1. amorphous Hf2Si2O5N2 network, reaction Si-N + NH3 → Si-NH2 + H-N of one molecule with one Si-N bond, at one 1.7 Å bond picked as typical, with the attacked Si bonded to 2 O and 2 N, and the leaving N to 3 Si at angles of 122° and 123° to the bond, at the transition state: r2SCAN+rVV10 (remark: a learned potential made the glass; the attacked bond doesn't fully break; a higher saddle may lie on the way) interatomic distance from the attacked Si center to the leaving-group N 1.83 angstrom, distance between the attacked Si and the N of the molecule 1.88 angstrom, N–H distance (N from the molecule, H the transferred atom) 1.64 angstrom, distance of the transferred hydrogen atom from the leaving nitrogen atom 1.12 angstrom
2. pristine (010) facet of Pnma NiSi (smallest lattice constant b), surface Ni atom (bonded to 4 Si, and to Cl of the adsorbate; 0.2 Å above the adsorbate-free surface's top heavy atom; one of 2 alike) beside intact adsorbed SiCl4, adsorbate coverage of 0.89 per nm²: r2SCAN ΔSCF on r2SCAN+rVV10 geometries (remark: its lab check passed, but had no case like this; the thin slab distorts; the surface is metastable, as it has a lower form; at best metastable, as a reacted form is lower) ΔEB(Ni 2p3/2) relative to the substrate line -0.88 eV, ΔBE_initial(Ni 2p3/2) vs. substrate peak -0.82 eV, final-state contribution to the Ni 2p3/2 core-level shift relative to the substrate peak -0.06 eV
3. alpha-GeTe (#160), O_i center, atoms exchanged with reservoirs of the pure elements: r2SCAN+rVV10 with HSE06 band edges (remark: a lower state may be missing; not checked against measurements) formation energy ΔEf with the Fermi level at the center of the bandgap -1.27 eV, q minimizing the formation energy E_f(q) at EF = Eg/2 above the VBM -2 e
4. Gd-substituted polar orthorhombic ZrO2 with Gd on 6.25% of cation sites and 1.56% of the O sites vacant to compensate it, (001) film with εxx = εyy = -3% in the film plane, one Zr30Gd2O63 SQS supercell, all polar units switched together via the tetragonal phase: r2SCAN+rVV10 (remark: not checked against measurements) ferroelectric switching barrier 32.5 meV per formula unit, reaction energy of polarization switching, E_final − E_initial, without dopant rearrangement 23.0 meV per formula unit, Ps along c (ΔP/2) 54.5 μC/cm2
5. isolated Rh atom on unsupported graphene with a divacancy whose rim has 4 C sites occupied by N, adsorption minimum, periodically repeated 70-atom sheet: r2SCAN+rVV10 vacuum level on the atom's side minus Fermi level 4.40 eV
6. the reactant complex of the gas-phase abstraction WH2Cp2 + NH2 → WHCp2 + NH3, doublet: PW6B95-D3(BJ)//ωB97X-D3(BJ) (remark: not checked against measurements; strong spin-orbit coupling is left out) ΔH_298 with respect to the isolated reactants -15.4 kJ/mol
7. subsurface interstitial C in stepped Mo(321), 1.8 × 10¹⁴ C atoms/cm², most stable position in the 2.15–4.3 Å depth range: RPBE on rescaled rev-vdW-DF2 geometries (remark: the same calculation in rev-vdW-DF2 missed its lab check on pure metals) energy of absorption of carbon with respect to gaseous CH4 minus 2 H2 (negative when exothermic) 2.59 eV, E_rel with respect to C_ads 1.24 eV
8. single Na atom on free-standing graphene with a C monovacancy whose 3 edge atoms are substituted by N, at its final position after adsorption: r2SCAN+rVV10 net atomic charge of Na from Bader analysis 0.90 e, Hirshfeld spin moment of Na 0.00 μ_B, total magnetic moment 0 μ_B, closest Na–N distance 2.24 angstrom
9. wurtzite CdS (P63mc), Ta on Cd's site: G0W0@r2SCAN + r2SCAN+rVV10 relaxation energies (remark: spin-orbit coupling matters here, and is left out; less sure for a partly filled d or f shell; an unsure finite-size correction; not converged with the cell's size; not checked against measurements) charge-state transition level (+2/+3) referenced to the VBM 1.25 eV
10. aqueous oxidation of the Si-H bond of SiH(SiH3)2-H (a cluster model of silicon) by H2O2 with HF, microsolvated by 3 additional waters, 1 M etchant with its components preassociated, oxidation in a single step: DLPNO-CCSD(T)/CBS//B3LYP-D4 plus ωB97M-V/SMD solvation (remark: this method missed its lab check) relative Gibbs energy of the pre-reactive complex (25 °C, separated reactants as zero) 32.3 kJ/mol, Gibbs free energy of activation relative to the separated reactants at 25 °C (Si–O and H–O forming, Si–H and O–O breaking, 2 H transferred) 147.7 kJ/mol, ΔGPC relative to isolated reactants (T = 25 °C) -394.4 kJ/mol
11. amorphous InGaZnO4 of low density (5.24 g/cm³), O atom (bonded to 2 Ga and 1 Zn; 3.43 Å from the defect) at an O vacancy (charge +2; the missing O was bonded to 2 Ga and 1 Zn; nearest metals Ga at 2.3 Å, Ga at 2.8 Å, Zn at 3.4 Å and In at 4.0 Å): HSE06 on r2SCAN geometries (remark: such values missed their lab check; a learned potential made the glass) ¹⁷O quadrupole coupling C_Q (eQV_zz/h) 3.89 MHz
12. gas-phase dissociation GeCl(NMe2)2⁺ → GeCl(NMe2)⁺ + NMe2: ωB97M-V//ωB97X-D3(BJ) (remark: not checked against measurements) E_diss at 0 K 2.74 eV